First-principles data

We ran r²SCAN+rVV10 with HSE06 band edges on the P interstitial in stibnite antimony trisulfide (Pnma, No. 62) (chemical potentials referenced to the elemental phases) (remark: a lower state may be missing; not checked against measurements) and found that its formation energy ΔEf with the Fermi level at the center of the bandgap is 1.07 eV and its thermodynamically stable charge state at EF = E_VBM + Eg/2 is 3 e.
We ran rev-vdW-DF2 with HSE06 band edges on the Pt interstitial in arsenic triselenide (C2/m, No. 12) (chemical potentials referenced to the elemental phases) (remark: a lower state may be missing; not checked against measurements) and found that its formation energy ΔEf with the Fermi level at the center of the bandgap is 0.93 eV and its thermodynamically stable charge state at EF = E_VBM + Eg/2 is -2 e.
We ran r²SCAN with HSE06 band edges on the Mn interstitial in PZT 50/50 (R3m, No. 160) (chemical potentials referenced to the elemental phases) (remark: a lower state may be missing; not checked against measurements) and found that its formation energy ΔEf with the Fermi level at the center of the bandgap is -0.87 eV and its thermodynamically stable charge state at EF = E_VBM + Eg/2 is 3 e.
When the Ag interstitial in cristobalite-like germanium diselenide (I-42d, No. 122) (chemical potentials referenced to the elemental phases) is calculated with hybrid DFT (HSE06) (remark: a lower state may be missing; not checked against measurements), the formation energy ΔEf with the Fermi level at the center of the bandgap is 0.13 eV, the thermodynamically stable charge state at EF = E_VBM + Eg/2 is 1 e, the energy of formation for net charge +1 with the electron chemical potential at the VBM is -1.09 eV and the energy of formation for net charge -1 with the electron chemical potential at the VBM is 2.86 eV.
We ran hybrid DFT (HSE06) on substitutional Ru on the Al site in normal spinel magnesium aluminate (chemical potentials referenced to the elemental phases) (remark: a hybrid suits this metal reservoir poorly; not checked against measurements) and found that its formation energy ΔEf with the Fermi level at the center of the bandgap is 5.86 eV, its thermodynamically stable charge state at EF = E_VBM + Eg/2 is 0.00 e, its energy of formation for net charge +2 with the electron chemical potential at the VBM is 1.88 eV, its energy of formation for net charge +1 with the electron chemical potential at the VBM is 3.08 eV, its energy of formation for net charge 0 with the electron chemical potential at the VBM is 5.86 eV and its energy of formation for net charge -1 with the electron chemical potential at the VBM is 10.28 eV.
When substitutional C on the Mg site in Zn7MgSe8 (F-43m, No. 216) (ordered alloy, chemical potentials referenced to the elemental phases) is calculated with rev-vdW-DF2 with HSE06 band edges (remark: not checked against measurements), the formation energy ΔEf with the Fermi level at the center of the bandgap is 7.07 eV and the thermodynamically stable charge state at EF = E_VBM + Eg/2 is 0.00 e.
When the Na interstitial in alpha-niobium dioxide (I4_1/a, No. 88) (chemical potentials referenced to the elemental phases) is calculated with hybrid DFT (HSE06) (remark: a lower state may be missing; not checked against measurements), the formation energy ΔEf with the Fermi level at the center of the bandgap is 1.67 eV, the thermodynamically stable charge state at EF = E_VBM + Eg/2 is 1 e, the energy of formation for net charge +1 with the electron chemical potential at the VBM is 0.92 eV and the energy of formation for net charge 0 with the electron chemical potential at the VBM is 2.15 eV.
We ran rev-vdW-DF2 with HSE06 band edges on interstitial Ag in zinc-blende InSb (F-43m) (with the pure elements as reservoirs) (remark: an unsure finite-size correction; a lower state may be missing; not checked against measurements) and found that its formation energy ΔEf with the Fermi level at the center of the bandgap is 0.73 eV and its thermodynamically stable charge state at EF = E_VBM + Eg/2 is 1 e.
When substitutional W on the C site in silicon carbodiimide nitride (Aea2, No. 41) (chemical potentials referenced to the elemental phases) is calculated with r²SCAN with HSE06 band edges (remark: not converged with the cell's size; not checked against measurements), the formation energy ΔEf with the Fermi level at the center of the bandgap is 3.16 eV and the thermodynamically stable charge state at EF = E_VBM + Eg/2 is 0.00 e.
We ran hybrid DFT (HSE06) on interstitial O in luzonite Ga3AlAs4 (P-43m) (an ordered alloy, with the pure elements as reservoirs) (remark: a lower state may be missing; not checked against measurements) and found that its formation energy ΔEf with the Fermi level at the center of the bandgap is -1.39 eV, its thermodynamically stable charge state at EF = E_VBM + Eg/2 is 0.00 e, its energy of formation for net charge 0 with the electron chemical potential at the VBM is -1.39 eV and its energy of formation for net charge -2 with the electron chemical potential at the VBM is 1.50 eV.
We ran r²SCAN with HSE06 band edges on substitutional Ge on the Se site in Zn3MgSe4 (P-43m, No. 215) (ordered alloy, chemical potentials referenced to the elemental phases) (remark: not checked against measurements) and found that its formation energy ΔEf with the Fermi level at the center of the bandgap is 4.13 eV and its thermodynamically stable charge state at EF = E_VBM + Eg/2 is 0.00 e.
When substitutional Zr on the Mg site in ZnMgO2 (Pmc2_1, No. 26) (ordered alloy, chemical potentials referenced to the elemental phases) is calculated with hybrid DFT (HSE06) (remark: a hybrid suits this metal reservoir poorly; not checked against measurements), the formation energy ΔEf with the Fermi level at the center of the bandgap is -2.71 eV, the thermodynamically stable charge state at EF = E_VBM + Eg/2 is 2 e and the energy of formation for net charge +2 with the electron chemical potential at the VBM is -6.58 eV.
We ran rev-vdW-DF2 with HSE06 band edges on substitutional vanadium on the Sb site in orthorhombic antimony selenide (Wyckoff position 4c, 5-fold coordinated by Se, mean distance 2.84 Å, elemental reservoirs) (remark: not checked against measurements) and found that its formation energy ΔEf with the Fermi level at the center of the bandgap is -0.34 eV and its thermodynamically stable charge state at EF = E_VBM + Eg/2 is 1 e.
When substitutional Ce on the Si site in zircon (ZrSiO4) (chemical potentials referenced to the elemental phases) is calculated with rev-vdW-DF2 with HSE06 band edges (remark: not converged with the cell's size; not checked against measurements), the formation energy ΔEf with the Fermi level at the center of the bandgap is 2.50 eV and the thermodynamically stable charge state at EF = E_VBM + Eg/2 is 0.00 e.
When K on Ga's site in alpha-Ga2O3 (R-3c) (with the pure elements as reservoirs) is calculated with r²SCAN with HSE06 band edges + a polaron self-interaction correction (remark: not converged with the cell's size; not checked against measurements), the formation energy ΔEf with the Fermi level at the center of the bandgap is 6.30 eV and the thermodynamically stable charge state at EF = E_VBM + Eg/2 is -1 e.
When the Pd interstitial in ferroelectric strontium bismuth tantalate (chemical potentials referenced to the elemental phases) is calculated with r²SCAN with HSE06 band edges (remark: a lower state may be missing; not checked against measurements), the formation energy ΔEf with the Fermi level at the center of the bandgap is 1.32 eV and the thermodynamically stable charge state at EF = E_VBM + Eg/2 is 2 e.
When substitutional B on the Nb site in ferroelectric lithium niobate (chemical potentials referenced to the elemental phases) is calculated with hybrid DFT (HSE06) (remark: a hybrid suits this metal reservoir poorly; not checked against measurements), the formation energy ΔEf with the Fermi level at the center of the bandgap is 4.79 eV, the thermodynamically stable charge state at EF = E_VBM + Eg/2 is -2 e, the energy of formation for net charge +4 with the electron chemical potential at the VBM is -0.60 eV, the energy of formation for net charge +3 with the electron chemical potential at the VBM is -0.07 eV and the energy of formation for net charge -2 with the electron chemical potential at the VBM is 9.92 eV.
When substitutional Hf on the Pb site in lead zirconate (Pbam, No. 55) (site 4g, CN = 4 (O), d_avg = 2.50 Å, Δμi = 0 vs. the pure elements) is calculated with hybrid DFT (HSE06) (remark: a hybrid suits this metal reservoir poorly; not checked against measurements), the formation energy ΔEf with the Fermi level at the center of the bandgap is -5.01 eV, the thermodynamically stable charge state at EF = E_VBM + Eg/2 is 2 e, the energy of formation for net charge +2 with the electron chemical potential at the VBM is -8.94 eV and the energy of formation for net charge 0 with the electron chemical potential at the VBM is -2.39 eV.
We ran r²SCAN with HSE06 band edges on the Ag interstitial in Al7BN8 (Cm, No. 8) (ordered alloy, chemical potentials referenced to the elemental phases) (remark: a lower state may be missing; not checked against measurements) and found that its formation energy ΔEf with the Fermi level at the center of the bandgap is 4.75 eV and its thermodynamically stable charge state at EF = E_VBM + Eg/2 is 1 e.
When substitutional Pd on the Y site in YAG (YAG) (Ia-3d, No. 230) (chemical potentials referenced to the elemental phases) is calculated with hybrid DFT (HSE06) (remark: a hybrid suits this metal reservoir poorly; not checked against measurements), the formation energy ΔEf with the Fermi level at the center of the bandgap is 9.75 eV, the thermodynamically stable charge state at EF = E_VBM + Eg/2 is -1 e, the energy of formation for net charge +2 with the electron chemical potential at the VBM is 8.85 eV, the energy of formation for net charge +1 with the electron chemical potential at the VBM is 9.27 eV, the energy of formation for net charge 0 with the electron chemical potential at the VBM is 10.56 eV and the energy of formation for net charge -1 with the electron chemical potential at the VBM is 12.89 eV.
We ran hybrid DFT (HSE06) on substitutional W on the Ge site in α-quartz germanium dioxide (chemical potentials referenced to the elemental phases) (remark: a hybrid suits this metal reservoir poorly; not checked against measurements) and found that its formation energy ΔEf with the Fermi level at the center of the bandgap is -0.63 eV.
We ran rev-vdW-DF2 with HSE06 band edges on substitutional W on the Ga site in AlGa7As8 (F-43m, No. 216) (alloy with ordered site occupancy, 4a crystallographic site with 4 adjacent arsenic atoms, 2.46 Å away on average, μi set to the energy per atom of each pure element) (remark: not checked against measurements) and found that its formation energy ΔEf with the Fermi level at the center of the bandgap is 3.50 eV and its thermodynamically stable charge state at EF = E_VBM + Eg/2 is 1 e.
When Ir on Al's site in zinc-blende AlP (F-43m) (with the pure elements as reservoirs) is calculated with rev-vdW-DF2 with HSE06 band edges (remark: not checked against measurements), the formation energy ΔEf with the Fermi level at the center of the bandgap is 2.75 eV and the thermodynamically stable charge state at EF = E_VBM + Eg/2 is 0.00 e.
We ran hybrid DFT (HSE06) on the Mn interstitial in alpha-tin monoxide (chemical potentials referenced to the elemental phases) (remark: an unsure finite-size correction; a lower state may be missing; a hybrid suits this metal reservoir poorly; not checked against measurements) and found that its formation energy ΔEf with the Fermi level at the center of the bandgap is 1.84 eV, its thermodynamically stable charge state at EF = E_VBM + Eg/2 is 1 e, its energy of formation for net charge +2 with the electron chemical potential at the VBM is 1.67 eV, its energy of formation for net charge +1 with the electron chemical potential at the VBM is 1.67 eV and its energy of formation for net charge 0 with the electron chemical potential at the VBM is 1.85 eV.